Computed values

* Ba2HgPdO4 (P4/mmm): r2SCAN+rVV10 density 7.02 g/cm³, cohesive energy 4.39 eV/atom, states at Fermi level 0.258 per eV per atom
* hexagonal K3Cu2SiAs3 (P-62m): r2SCAN+rVV10 density 3.77 g/cm³, cohesive energy 3.21 eV/atom, states at Fermi level 0.105 per eV per atom
* Ni3Ge (Pmmn): r2SCAN volume 11.0 Å³/atom
* hexagonal Tm5Pb3Ge (thulium lead germanide) (P63/mcm), (11-20) slab: PBEsol surface energy 1.15 J/m2
* cubic Sr3Al2Si3O12 (Ia-3d): r2SCAN formation energy -3.21 eV/atom
* GeSiB5 (C2): r2SCAN+rVV10 bulk modulus 162 GPa
* rhombohedral BiInSe3 (bismuth indium selenide) (R3m): HSE06 calculated least direct gap 1.27 eV
* Si3P4 (C2/m), temperature: 300: Boltzmann equation in PET-MAD, on a structure that the potential relaxed and DFT didn't share of the lattice thermal conductivity that is tunnelling between modes at 300 K by the Boltzmann equation in a learned potential 0.00 %, share of the heat-carrying phonons' scattering that is by four-phonon collisions at 300 K by the Boltzmann equation in a learned potential 7.0 %, free path beyond which half of the heat is carried at 300 K by the Boltzmann equation in a learned potential 138.4 nm, lattice thermal conductivity along a at 300 K by the Boltzmann equation in a learned potential 7.12 W/(m K), lattice thermal conductivity along b at 300 K by the Boltzmann equation in a learned potential 59.10 W/(m K), lattice thermal conductivity along c at 300 K by the Boltzmann equation in a learned potential 22.59 W/(m K)
* orthorhombic ZnSiAsP (I212121): derived from AMSET without the carriers' screening of phonons (r2SCAN's bands fitted to HSE06's, with spin-orbit coupling), and from the phonons' Boltzmann equation (r2SCAN) peak figure of merit with electrons at 900 K for the lattice scaled from 300 K 0.52
* trigonal Mo2CF2 (0001) (P-3m1): r2SCAN+D4 ionization potential 5.17 eV
* orthorhombic calcium ferrate(IV), (010) slab: r2SCAN surface energy 0.99 J/m2
* orthorhombic HfGeO4 (hafnium germanate) (Cmcm): r2SCANh (remark: without LO-TO splitting) highest zone-center phonon 895 cm-1